Simulation summary

According to ωB97M-V//ωB97X-D3(BJ), gaseous PdF(hfac)⁺ (doublet, cation of: fluoro(hexafluoroacetylacetonato)palladium) has a ΔEel(doublet → quartet) of 0.40 eV. At the B2GP-PLYP-D3(BJ)//ωB97X-D3(BJ) level, gaseous CoCp(CO)(py)⁺ (doublet, cation of: carbonyl(cyclopentadienyl)(pyridine)cobalt) (remark: spin-contaminated) shows a ΔEel(doublet → quartet) of 0.75 eV. At the PBE0-D3(BJ)//ωB97X-D3(BJ) level, gaseous Co(tBu-dad)2 (name: bis(1,4-di-tert-butyl-1,4-diazabutadiene)cobalt) (remark: the quartet is spin-contaminated, so the true gap may differ much) shows a ΔEel(doublet → quartet) of 0.29 eV.